DFT results

Task: estimate the PBE result for Mg at the Li position (Mg_Li) in Na2Li2Ba3SrH12 (P-4m2, no. 115) (substitution level 1/4).
Answer: substitution energy E_sub 0.83 eV

Task: estimate the r2SCAN result for Ge at the As position (Ge_As) in V6SiAs (Pm-3, no. 200) (substitution level 1/4).
Answer: substitution energy E_sub 0.65 eV

Task: estimate the PBE result for Ge at the Ga position (Ge_Ga) in zinc-blende GaBi (F-43m, no. 216) (substitution level 1/16) (remark: doubtful: it includes the strain energy of another functional's geometry).
Answer: substitution energy E_sub 0.55 eV

Q: What does PBEsol give for Pt substituting for Ni in CoNiSi4 (P4/mmm) (1 in 4)?
A: The substitution energy E_sub is 0.25 eV.

Q: What does MACE-MPA-0 (machine-learned potential) give for Ag at the Li position (Ag_Li) in griceite (LiF) (substitution level 1/16)?
A: The substitution energy E_sub is 5.09 eV.

Q: What does LAK give for Bi at the Se position (Bi_Se) in GeSb2Se2Te2 (R-3m, no. 166) (substitution level 1/8) (remark: doubtful: it includes the strain energy of another functional's geometry)?
A: The substitution energy E_sub is 0.74 eV.

Q: What does vdW-DF-cx give for Ge at the P position (Ge_P) (next to 4 Al) in ordered Ga0.2Al0.8P (I-4, no. 82) (substitution level 1/15) (remark: doubtful: it includes the strain energy of another functional's geometry)?
A: The substitution energy E_sub is 2.43 eV.

Q: What does PBE give for Zn at the Al position (Zn_Al) in GaAlPSb (R3m, no. 160) (substitution level 1/7) (remark: doubtful)?
A: The substitution energy E_sub is 0.11 eV.

Task: estimate the PBE result for Al at the Zn position (Al_Zn) in ZnGa2Se4 (I-4, no. 82) (+3% (001) epitaxial strain, dopant fraction 1/5) (remark: doubtful).
Answer: substitution energy E_sub 0.38 eV

Q: What does PBE+D3(BJ) give for N at the S position (N_S) in NbSTe (P-6m2, no. 187) (substitution level 1/8)?
A: The substitution energy E_sub is 1.84 eV.

Q: What does r2SCAN give for vanadium at the Ti position in ordered Zr0.5Ti0.5O2 (Pmma, no. 51) (substitution level 1/8) (remark: doubtful: it includes the strain energy of another functional's geometry)?
A: The substitution energy E_sub is 2.45 eV.

Q: What does WC give for Sn at the Sb position (Sn_Sb) in Ga3PAsSb (P3m1, no. 156) (substitution level 1/4) (remark: doubtful: it includes the strain energy of another functional's geometry)?
A: The substitution energy E_sub is 0.45 eV.